DFT results

## (100) tetragonal LaSiGeTaO₈ surface (I-4m2), 3.5 Å slab
PBEsol results
E_surf: 0.9 J/m²

## monoclinic In₈N₇As (Cm), zinc-on-indium substitution (site 8 of 8), doped with 6.25% zinc
r²SCAN results
N(E) within ~0.4 eV of EF: 0.051 states/eV per atom

## tetragonal YRu₂Si₂ (I4/mmm), hafnium-on-yttrium substitution, sublattice concentration 1/5
LAK results
N(E) within ~0.4 eV of EF: 0.436 states/eV per atom

## Na2LiRh3O6 (C2/m), neutral Li interstitial, 36-atom cell, from the pure elements
r²SCAN results
defect formation energy: 1.0 eV

## TaNbAl6 (C2/m)
PBE results
remark: doubtful: it includes the strain energy of another functional's geometry
formation energy per atom: -0.4 eV per atom

## Ce2Ni5Cu5 (Amm2)
SevenNet-0 (machine-learned potential) results
volume: 14 Å3/atom

## monoclinic ZrTiH₂ (Pm)
PBE results
formation energy per atom: -0.4 eV per atom

## monoclinic ScIn₃Al₂N₆ (Cm), neutral interstitial nitrogen, 36-atom cell, chemical potentials of the pure elements
PBEsol results
defect formation energy: 2.6 eV

## tetragonal HfSi₅N₈ (I-4), neutral interstitial nitrogen, 28-atom cell, chemical potentials of the pure elements
MACE-MPA-0 (machine-learned potential) results
defect formation energy: 2.1 eV

## orthorhombic CoMgZn₃O₅ (Imm2)
PBE results
highest spin magnetic moment among all atomic sites: 2.561 μ_B
formation energy referenced to the Immm phases of CoZn₄O₅ and CoMg₄O₅: -2.910 meV per atom

## CdF₂, (111) surface slab, around 10 Å in thickness
PBE results
unit-cell edge length a: 3.876 Å
mean NN distance: 2.374 Å
thickness between the outermost atoms: 7.934 Å

## trigonal Sn₂S₃Se (P3m1), neutral interstitial hydrogen, 24-atom cell, chemical potentials of the pure elements
r²SCAN results
remark: doubtful: it includes the strain energy of another functional's geometry
defect formation energy: 0.9 eV